Calculated properties

Crystal & Space group & experiment & Functional & Result \\
\hline
NaNbO2 & P63/mmc & - & r2SCAN & density 5.64 g cm⁻³; E$_{compound}$ − E$_{competing}$ phases -88 meV atom⁻¹; E$_{coh}$ 5.76 eV atom⁻¹ \\
Ni$_{2}$Co$_{3}$Ti$_{5}$Li$_{3}$Ge$_{5}$ & C2, monoclinic & - & r2SCAN+rVV10 & density 6.55 g cm⁻³; E$_{compound}$ − E$_{competing}$ phases -1 meV atom⁻¹; E$_{coh}$ 4.74 eV atom⁻¹ \\
CuIn2S4 & Fd-3m & - & r2SCAN & density 4.81 g cm⁻³; E$_{compound}$ − E$_{competing}$ phases 66 meV atom⁻¹; E$_{coh}$ 3.51 eV atom⁻¹; DOS at E$_{F}$ 0.63 per eV per atom \\
Ru$_{6}$ThY$_{2}$ & R$\bar{3}$m, rhombohedral & - & r2SCAN & density 10.43 g cm⁻³; E$_{compound}$ − E$_{competing}$ phases 32 meV atom⁻¹; E$_{coh}$ 6.07 eV atom⁻¹; DOS at E$_{F}$ 0.85 per eV per atom \\
Ta$_{2}$CaO$_{6}$ & C2/m, monoclinic & - & r2SCAN & density 6.68 g cm⁻³; E$_{coh}$ 7.14 eV atom⁻¹ \\
KCsI$_{2}$ & P4/mmm, tetragonal & - & r2SCAN+rVV10 & density 3.48 g cm⁻³; E$_{compound}$ − E$_{competing}$ phases 55 meV atom⁻¹; E$_{coh}$ 2.84 eV atom⁻¹ \\
2H-MoTe2 & P63/mmc & density = 7.7 g/cm³ & rev-vdW-DF2 & density 7.66 g cm⁻³; E$_{compound}$ − E$_{competing}$ phases -77 meV atom⁻¹ \\
InTbF$_{4}$ & Cm, monoclinic & - & r2SCAN & density 5.72 g cm⁻³; E$_{compound}$ − E$_{competing}$ phases 129 meV atom⁻¹ \\
orthorhombic FeYO$_{3}$ & - & density = 5.667 g/cm³ (perovskite, from unit-cell volume) & r2SCAN+U & density 5.67 g cm⁻³; E$_{compound}$ − E$_{competing}$ phases -12 meV atom⁻¹ \\
Al$_{5}$Au$_{3}$Lu$_{2}$ & Cmc2$_{1}$, orthorhombic & - & r2SCAN & density 9.72 g cm⁻³; E$_{compound}$ − E$_{competing}$ phases 5 meV atom⁻¹; E$_{coh}$ 4.37 eV atom⁻¹; DOS at E$_{F}$ 0.25 per eV per atom \\
V$_{2}$MgO$_{4}$ & I4$_{1}$/a, tetragonal & V2MgO4 (spinel, Fd-3m): density = 4.246 g/cm³ (X-ray density) & r2SCAN+U & density 4.22 g cm⁻³; E$_{compound}$ − E$_{competing}$ phases -32 meV atom⁻¹ \\
Mn$_{2}$GeSi & P2$_{1}$, monoclinic & - & r2SCAN & density 6.92 g cm⁻³; E$_{compound}$ − E$_{competing}$ phases 112 meV atom⁻¹; E$_{coh}$ 3.92 eV atom⁻¹; DOS at E$_{F}$ 0.35 per eV per atom \\
TeO$_{2}$ & P2$_{1}$2$_{1}$2$_{1}$, orthorhombic & TeO2 (phase not stated): density = 5.91 g/cm³ (one of two forms listed, form not named) & r2SCAN+D4 & density 5.75 g cm⁻³; E$_{compound}$ − E$_{competing}$ phases -60 meV atom⁻¹ \\
V$_{2}$MnK$_{2}$O$_{7}$ & P$\bar{4}$2$_{1}$m, tetragonal & - & r2SCAN+U & density 2.81 g cm⁻³; E$_{compound}$ − E$_{competing}$ phases -13 meV atom⁻¹ \\
Cd$_{4}$Sr$_{4}$Na$_{12}$GeTe$_{12}$ & I23, cubic & - & r2SCAN & density 4.28 g cm⁻³; E$_{compound}$ − E$_{competing}$ phases 118 meV atom⁻¹; E$_{coh}$ 2.75 eV atom⁻¹ \\
NaK$_{2}$SbSeS$_{3}$ & Cm, monoclinic & - & r2SCAN+rVV10 & density 3.07 g cm⁻³; E$_{compound}$ − E$_{competing}$ phases 1 meV atom⁻¹; E$_{coh}$ 3.24 eV atom⁻¹ \\